DFT results

At the r2SCAN molecular dynamics level, the recoil ejection of GeH from the surface of hydrogen-terminated germanium (110) surface with one H on each topmost atom (T = 0 K, supercell area 1.36 nm², one trajectory following a 8.827 eV outward normal recoil of the whole GeH species, with its Ge atom 1.26 Å deeper than the topmost atom and 3 Ge–Ge bonds to the surface) shows a largest displacement in the slab (as the GeH comes clear) of 0.93 Å.
At the one-shot HSE06 on r2SCAN+rVV10 orbitals and geometries level, an unsupported ultrathin film of rutile-phase TiO2 (P42/mnm) consisting of 4 cation planes parallel to (110) (clean film held at +2% biaxial lattice strain) (remark: not checked against measurements; the k-mesh can miss a band edge) shows an ionisation energy (mean of both faces) of 8.29 eV.